Relaxed structures from a DFT study of the aqueous cleavage of the In-As bond of In(OH)2(H2O)-AsH2 (a cluster model of InAs) by H2SO4; 3 further explicit waters, its parts already together

They can include metastable forms and fragments. Learned potentials proposed many of the starting structures.

An intermediate (1 As, 14 H, 1 In, 10 O and 1 S atoms, singlet), relaxed in B3LYP-D4 in a continuum of water:
27
pbc="F F F"
O -1.461 -2.512 -1.016
In -0.626 -0.227 -1.055
O 1.267 0.452 -2.273
O 0.993 -1.363 -0.082
As -2.422 0.41 -2.804
O 0.189 0.953 2.602
S -0.858 1.194 1.594
O -1.532 -0.104 1.211
O -1.833 2.185 2.034
O -0.209 1.624 0.284
O 2.314 2.187 -0.483
O 2.587 0.137 1.402
O -0.692 -2.661 1.626
H -1.38 -2.848 -0.095
H 1.764 1.133 -1.746
H 0.609 -1.964 0.601
H 1.666 -0.801 0.414
H -2.334 1.883 -2.412
H -3.539 0.139 -1.798
H -2.411 -2.507 -1.213
H -0.641 -3.128 2.473
H 1.409 2.235 -0.095
H 2.595 3.099 -0.65
H 1.833 0.45 1.952
H 2.775 0.898 0.815
H 0.996 0.9 -3.09
H -1.063 -1.767 1.804

An intermediate (1 As, 14 H, 1 In, 10 O and 1 S atoms, singlet), relaxed in B3LYP-D4 in a continuum of water:
27
pbc="F F F"
O 1.689 -1.672 -0.422
In 0.385 0.059 -1.167
O 1.721 1.298 0.275
O -0.878 -1.722 -1.977
As 1.233 0.996 -3.428
O -0.726 -0.465 0.816
S -1.838 0.589 0.748
O -1.556 1.251 -0.577
O -3.142 -0.061 0.767
O -1.673 1.55 1.848
O 0.369 3.344 1.38
O 1.639 -0.788 2.133
O -1.392 -3.083 0.286
H 2.56 -1.687 -0.853
H 1.275 2.117 0.628
H -1.692 -1.426 -2.416
H -1.166 -2.327 -1.239
H -0.168 0.925 -4.033
H 1.03 2.432 -2.951
H 1.861 -1.539 0.544
H -1.233 -2.207 0.704
H 0.067 4.023 0.758
H -0.43 2.802 1.58
H 1.81 -1.153 3.014
H 0.666 -0.712 2.035
H 1.91 0.749 1.065
H -2.318 -3.293 0.48

An intermediate (1 As, 14 H, 1 In, 10 O and 1 S atoms, singlet), relaxed in B3LYP-D4 in a continuum of water:
27
pbc="F F F"
O 0.199 -2.284 0.114
In -0.053 -0.196 1.171
O 0.324 3.15 -0.781
O 2.1 0.229 0.479
As 0.318 -0.994 3.616
O -0.178 -1.378 -2.4
S -1.009 -0.173 -2.114
O -0.379 0.523 -0.908
O -0.994 0.763 -3.232
O -2.377 -0.582 -1.732
O -0.347 2.065 1.581
O 2.508 -0.856 -1.923
O -2.375 -0.387 0.948
H 0.066 -2.181 -0.862
H -0.337 3.742 -1.171
H 2.749 -0.156 1.088
H 2.298 -0.161 -0.423
H -0.515 -2.253 3.381
H -0.891 -0.203 4.112
H 0.195 2.362 2.329
H 0.071 2.246 -1.077
H -0.081 2.625 0.801
H -0.464 -2.926 0.412
H 1.587 -1.048 -2.216
H 2.858 -0.229 -2.575
H -2.563 -0.52 -0.019
H -2.709 -1.177 1.402

The products' complex (1 As, 14 H, 1 In, 10 O and 1 S atoms, singlet), relaxed in B3LYP-D4 in a continuum of water:
27
pbc="F F F"
O -0.447 0.499 -2.459
In -0.685 -0.869 -0.66
O -1.333 -2.423 -1.837
O 1.539 -1.315 -0.793
As 2.018 -1.228 2.945
O 1.164 2.739 1.353
S 0.999 1.845 0.214
O 0.405 2.557 -0.958
O 2.265 1.191 -0.184
O 0.013 0.748 0.607
O -2.675 0.087 -0.357
O -0.842 -1.959 1.299
O -2.37 2.683 -0.748
H 0.202 0.171 -3.103
H -1.172 -3.265 -1.386
H 1.818 -1.602 -1.678
H 2.003 -0.451 -0.618
H 2.203 0.215 3.388
H 3.289 -1.257 2.111
H -2.638 3.225 0.01
H -1.389 2.765 -0.793
H 2.676 -1.818 4.183
H -2.625 1.085 -0.494
H -0.039 -1.827 1.86
H -0.938 -2.921 1.198
H -0.096 1.367 -2.125
H -3.347 -0.243 -0.975

A reactant or product on its own (5 H, 1 In, 7 O and 1 S atoms, singlet), relaxed in B3LYP-D4 in a continuum of water:
14
pbc="F F F"
O 3.308 0.363 0.551
S 1.924 0.472 0.178
O 1.665 0.62 -1.251
O 1.351 1.728 0.912
O 1.119 -0.693 0.711
In -1.049 -0.722 0.493
O -1.117 1.267 1.004
O -2.05 -2.332 1.125
O -0.729 -0.664 -1.691
H 0.295 1.675 0.948
H -1.683 1.773 0.399
H -1.703 -3.113 0.662
H 0.102 -0.149 -1.843
H -1.433 -0.224 -2.199
